First-principles data

gas-phase reaction Bi(SiMe3)Cl2 → BiCl2 + SiMe3 / a collision-limit estimate on r2SCAN-D4//PBE0-D3(BJ) (remark: not checked against measurements) / log10 of an upper bound on the high-pressure rate constant in s⁻¹ at 200 °C -4.0 / log10 of an upper bound on the high-pressure rate constant in s⁻¹ at 300 °C 0.0 / log10 of an upper bound on the high-pressure rate constant in s⁻¹ at 400 °C 2.9
the gas-phase reaction InHF2 → InHF + F / a collision-limit estimate on PBE0-D3(BJ) (remark: not checked against measurements) / log10 of an upper bound on the high-pressure rate constant in s⁻¹ at 200 °C -32.6 / log10 of an upper bound on the high-pressure rate constant in s⁻¹ at 300 °C -23.9 / log10 of an upper bound on the high-pressure rate constant in s⁻¹ at 400 °C -17.9
gas-phase reaction ZnMe(SiCl3) → ZnMe + SiCl3 / a collision-limit estimate on ωB97M(2)//PBE0-D3(BJ) (remark: not checked against measurements) / log10 of an upper bound on the high-pressure rate constant in s⁻¹ at 200 °C -15.3 / log10 of an upper bound on the high-pressure rate constant in s⁻¹ at 300 °C -9.4 / log10 of an upper bound on the high-pressure rate constant in s⁻¹ at 400 °C -5.2
gas-phase reaction NbCl4(SMe) → NbCl4 + SMe / a collision-limit estimate on r2SCAN-D4//PBE0-D3(BJ) (remark: not checked against measurements) / log10 of an upper bound on the high-pressure rate constant in s⁻¹ at 200 °C -4.8 / log10 of an upper bound on the high-pressure rate constant in s⁻¹ at 300 °C -0.7 / log10 of an upper bound on the high-pressure rate constant in s⁻¹ at 400 °C 2.2
the gas-phase reaction Lu(OH)3 → Lu(OH)2 + OH / a collision-limit estimate on ωB97M(2)//PBE0-D3(BJ) (remark: not checked against measurements) / log10 of an upper bound on the high-pressure rate constant in s⁻¹ at 200 °C -36.5 / log10 of an upper bound on the high-pressure rate constant in s⁻¹ at 300 °C -27.1 / log10 of an upper bound on the high-pressure rate constant in s⁻¹ at 400 °C -20.5
gas-phase reaction ReCp(C2Me2)(CO)2 → ReCp(C2Me2)(CO) + CO, C2Me2: 2-butyne / a collision-limit estimate on PBE0-D3(BJ) (remark: not checked against measurements) / log10 of an upper bound on the high-pressure rate constant in s⁻¹ at 200 °C 0.8 / log10 of an upper bound on the high-pressure rate constant in s⁻¹ at 300 °C 3.9 / log10 of an upper bound on the high-pressure rate constant in s⁻¹ at 400 °C 6.1
gas-phase reaction IrCp(CO)(NCMe) → IrCp(CO) + MeCN, NCMe: acetonitrile / a collision-limit estimate on ωB97M(2)//PBE0-D3(BJ) (remark: not checked against measurements; a ground state's spin is unsure) / log10 of an upper bound on the high-pressure rate constant in s⁻¹ at 200 °C -0.9 / log10 of an upper bound on the high-pressure rate constant in s⁻¹ at 300 °C 2.4 / log10 of an upper bound on the high-pressure rate constant in s⁻¹ at 400 °C 4.7
gas-phase reaction SnMe(OH)3 → SnMe(OH)2 + OH / a collision-limit estimate on r2SCAN-D4//PBE0-D3(BJ) (remark: not checked against measurements) / log10 of an upper bound on the high-pressure rate constant in s⁻¹ at 200 °C -22.1 / log10 of an upper bound on the high-pressure rate constant in s⁻¹ at 300 °C -15.0 / log10 of an upper bound on the high-pressure rate constant in s⁻¹ at 400 °C -10.1